First-principles data

According to r²SCAN+rVV10 shifted to the HSE06 gap, C13H15NO in P-1, #2 has an onset of direct absorption at 1 per μm of 4.60 eV, a theoretical onset above band gap of 0.08 eV, an onset of direct absorption at 10 per μm of 4.65 eV, a direct absorption at 589 nm of 0.00 per μm and an efficiency of an ideal solar cell 0.5 μm thick by direct absorption of 0.0 %.
At the r²SCAN+U shifted to the HSE06 gap level, PbFeO(BO3) in Pnma, #62 shows an onset of direct absorption at 1 per μm of 3.57 eV, a theoretical onset above band gap of 0.04 eV, an onset of direct absorption at 10 per μm of 3.68 eV, a direct absorption at 589 nm of 0.00 per μm and an efficiency of an ideal solar cell 0.5 μm thick by direct absorption of 1.0 %.